* gaseous TiF2Cl, name: chlorodifluorotitanium: PBE0-D3(BJ)//ωB97X-D3(BJ) (remark: not checked against measurements) adiabatic ionization energy 9.25 eV, vertical electron affinity 1.03 eV